DFT results

compound  system  method  remark  activation barrier from reactants adsorbed at infinite separation [eV]
the reaction MoCp2Cl2* + H* → MoCp2Cl* + HCl* on Mo(110) precovered with 11.4 H per nm²  1.75 nm² cell  RPBE//rev-vdW-DF2  an adsorbed state may be short-lived; a lower path, on which other bonds change too, may exist; only an estimate, as no saddle converged  3.74
reaction Ir(cod)(Cp)* + O* → Ir(cod)* + cyclo[CH(O)CHCHCHCH]* on Ir(100)  cod: 1,5-cyclooctadiene  rev-vdW-DF2  this method missed its lab check; the path may rise further; the barrier may be too low, as DFT didn't follow the whole path; only an estimate, as no saddle converged  0.15
step in which adsorbed CHCCHCHCC and adsorbed O react to give adsorbed CCCHCHCC and adsorbed OH on Rh(100)  -  rev-vdW-DF2  this method missed its lab check  1.34
*Hf(NH)F₄ + *H → *Hf(NH)F₃ + *HF on the mixed Hf/N-terminated HfN(100) surface  -  r²SCAN+rVV10//rev-vdW-DF2  the same calculation in rev-vdW-DF2 missed its lab check; freeing the products takes more than this barrier; only an estimate, as no saddle converged; a reactant or product has no intact minimum  3.41
the reaction Ru(cymene)(tmm)* + O* → Ru(cyclo[C(CH(CH3)2)CHCHC(CH2)CHCH])(tmm)* + OH* on Ru(0001) precovered with 5.0 O per nm²  1.59 nm² cell, cymene: p-cymene, tmm: trimethylenemethane  RPBE//rev-vdW-DF2  -  1.19